The (010) facet of KLiAu2S2 (potassium lithium gold sulfide) (space group Amm2) (film thickness 5.9 Å) was studied in HSE06@PBE (remark: doubtful: the cells may differ in a second way, such as a distortion that only some of them made, so their differences needn't come from the stated change), where its electron affinity equals 2.49 eV. The (11-20) facet of wurtzite copper(I) chloride (film thickness 7.7 Å) was studied in LDA, where its electron affinity equals 4.05 eV. Within PBEsol, the (11-20) surface of ScInAlN3 (space group P3m1) (9.4 Å film) is found to have an electron affinity of 3.84 eV. The (101) facet of NiS (nickel(II) sulfide) (space group P4_2/mmc) (film thickness 8.5 Å) was studied in PBEsol, where its electron affinity equals 5.17 eV. The (100) facet of ZnCd2SSe2 (space group I-4m2) (film thickness 6.3 Å) was studied in r2SCAN+D3(BJ), where its electron affinity equals 3.85 eV. The (110) facet of SiO2 (silica) (space group C222_1) (film thickness 8.8 Å) was studied in PBEsol, where its electron affinity equals 4.25 eV. In the lab, SiO2 (phase not stated) shows an electron affinity of 0.9 eV. Within PBEsol, the (11-20) facet of Li2HCl (space group R-3m) (film thickness 11.6 Å) is found to have an electron affinity of 1.77 eV. Within HSE06@PBE, a 2D sheet of WMo3O12 (tungsten molybdenum oxide) (space group Amm2) (1 monolayer) (remark: doubtful) is found to have an electron affinity of 7.42 eV. The (010) facet of InGaAlP3 (indium gallium aluminum phosphide) (space group Cm) (film thickness 5.9 Å) was studied in r²SCAN, where its electron affinity equals 4.79 eV. Within PBEsol, the (100) surface of Hg5STe4 (space group Imm2) (9.1 Å film) is found to have an electron affinity of 4.34 eV. The (100) facet of InGa4As5 (indium gallium arsenide) (space group Imm2) (film thickness 8.3 Å) was studied in LDA, where its electron affinity equals 4.05 eV. The (11-20) surface of PbSnSSe (space group R3m) (6.4 Å film) was studied in r²SCAN, where its electron affinity equals 3.91 eV. The (100) surface of Sn2SSe (space group Pmn21) (6.2 Å film) was studied in PBE, where its electron affinity equals 4.29 eV. The (10-10) surface of wurtzite MgTe (space group P63mc) (4.0 Å film) was studied in HSE06@PBE, where its electron affinity equals 2.65 eV. Within r2SCAN+D3(BJ), a sheet of GaS (space group R3m) (3 layers) is found to have an electron affinity of 3.90 eV. The (10-10) facet of wurtzite indium nitride (space group P6_3mc) (film thickness 6.1 Å) was studied in PBE, where its electron affinity equals 4.29 eV. Experiment gives InN (P63mc) an electron affinity of 5.8 eV.